DFT results

OH-terminated amorphous SiO₂ (4.1 OH/nm²), reaction O-H* + O-Hf(OH)3* → (O)2Hf(OH)2* + H2O (condensation; following O-H* + HfCl4 → O-HfCl3* + HCl and then O-HfCl3* + H2O → O-HfCl2(OH)* + HCl and then O-HfCl2(OH)* + H2O → O-HfCl(OH)2* + HCl and then O-HfCl(OH)2* + H2O → O-Hf(OH)3* + HCl; the grafted Hf is bonded to one O and one OH of the surface), 1.45 nm² cell by rev-vdW-DF2//r2SCAN+rVV10 (remark: not checked against measurements; may be largely strain; one patch of a glass that a learned potential made) -> energy change of reaction, final state = separated products 0.45 eV, ΔEr to the adsorbed product state, prior to desorption 0.03 eV, E_des (product) 0.42 eV